DFT results

| crystal | case | functional | remark | result |
|---|---|---|---|---|
| SiI(CH3)3* → Si(CH3)3* + I* on Mo(110) | - | rev-vdW-DF2 | this method missed its lab check | activation barrier from the adsorbed reactant 0.15 eV; energy of the transition state relative to the gas-phase reactant -0.98 eV |
| reaction RuO(dmbd)* → RuO* + dmbd* on Ru(10-15) | dmbd: 2,3-dimethylbutadiene | optB88-vdW//rev-vdW-DF2 | the same calculation in rev-vdW-DF2 missed its lab check | activation barrier from the adsorbed reactant 0.25 eV |